r2SCAN ΔSCF on r2SCAN+rVV10 geometries predicts that a C atom (in C2H5; bonded to 2 H and C, and to Rh of the surface; one of 2 alike) of the adsorbed product of the step ZnEt* → Zn* + Et* (earlier: ZnEt2 dissociates at its bond to Et) on adsorbate-free Rh(111) (adsorbate coverage of 1.01 per nm²) (remark: its lab check passed, but had no case like this; the product may have lower forms) has a C 1s binding energy (referenced to the Fermi level, calibrated to one measured line) of 283.00 eV.

r2SCAN meta-GGA gives Se on As's site next to a vacancy of As in zinc-blende GaAs in F-43m (net spin 1 μB at charge -1 and 0 μB at charge -2, in a metastable form at charge -1) (remark: one charge is never the lowest (negative U); the same atoms are lower as another defect; it has rearranged away from the named sites; this method missed its lab check) a (1−/2−) level relative to the valence band maximum of 0.46 eV and a (1−/2−) level's depth below the conduction band minimum of 0.49 eV.

RPBE on rescaled rev-vdW-DF2 geometries predicts that F_i below the Mo/Si-terminated tetragonal MoSi<sub>2</sub>(110) surface (subsurface interstitial) (F areal density 1.9 nm⁻², energetically preferred site between 2.15 and 4.3 Å deep) (remark: the same calculation in rev-vdW-DF2 missed its lab check on pure metals; metastable, as a structure with a displaced host atom lies over 1 eV lower) has a solution energy E<sub>sol</sub> of F relative to HF(g) − ½ H<sub>2</sub>(g) (E<sub>sol</sub> < 0 exothermic) of 4.95 eV and an energy with respect to surface-adsorbed F of 5.76 eV.

DD-PBE0 on HSE06 geometries predicts that an Au<sub>Si</sub> center in 3C-carborundum in F-43m, No. 216 (3C polytype, charge 0, spin 3/2, about Td symmetry, nucleus: Si with 4 C at 1.88 to 1.89 Å, 5.34 Å from the atom with the most spin, mean of 12 alike) has a Voronoi atomic spin population ρ of 0.000 electrons.

DD-r2SCAN predicts that a Fe<sub>i</sub> center in corundum (aluminium oxide) (net magnetization 2 μB (q = +4), 1 μB (q = +3)) (remark: an unsure charge correction) has a (4+/3+) level relative to the valence band maximum of 0.93 eV and a (4+/3+) level's depth below the conduction band minimum of 9.22 eV.

ωB97M-V/C-PCM//B3LYP-D4 gives the reaction of the F⁻ anion with ScCl<sub>2</sub>(H<sub>2</sub>O)–OSc(OH)<sub>2</sub>(H<sub>2</sub>O) (model compound for Sc<sub>2</sub>O<sub>3</sub>) that cleaves the Sc–O linkage in water (microsolvated by 3 extra waters, 1 mol/L etchant, metal binds the entering ligand first) (remark: this method missed its lab check; the change with temperature is unreliable; another path, with a much lower barrier, may be taken instead; the metal has fewer neighbors than in many solids, so may react far more easily than its film; the metal may hold too few waters; ωB97M-V's barriers on metals are below measured ones; forms with a further bridge, which can be much lower, were left out) a per-bond log10 TST rate (rate in s⁻¹) for 1 M etchant at T = 80 °C of 4.1.

TASK gives a vacancy on the Si site near the interface of HfO<sub>2</sub>/SiO<sub>2</sub> on Si<sub>0.75</sub>Ge<sub>0.25</sub>(001) pseudomorphic to Si (site 3.1 Å inside Si<sub>0.75</sub>Ge<sub>0.25</sub> from interface 4, where the lower (001) face of Si<sub>0.75</sub>Ge<sub>0.25</sub> meets SiO<sub>2</sub>, with 2 Ge and 2 Si nearest neighbours) (remark: one site in one model; shallow levels aren't counted; a nearby site is lower; a lower state of another sort isn't counted) a charge state with minimum formation energy at the Si<sub>0.75</sub>Ge<sub>0.25</sub> VBM of 0.00 e and a q(E<sub>F</sub> = E<sub>CBM</sub>), Si<sub>0.75</sub>Ge<sub>0.25</sub> of -2 e.

r2SCAN meta-GGA predicts that an In atom (bonded to 6 O; 3.98 Å from the defect) at an O vacancy holding one H (charge -1; as H on metal; the missing O was bonded to 4 In; nearest metals In at 2.1 Å, In at 2.2 Å, In at 2.3 Å, In at 2.4 Å and Ga at 2.7 Å) in a-In-Ga-O (cation ratio In:Ga = 2:1) (remark: such values missed their lab check, which had only other elements; a learned potential made the glass; it may ionize in a larger cell; metals trap two of the electrons, and in HSE06 such forms are almost never as stable as charge +1) has an indium-115 quadrupolar coupling C_Q of -187 MHz and an electric field gradient asymmetry parameter of 0.73.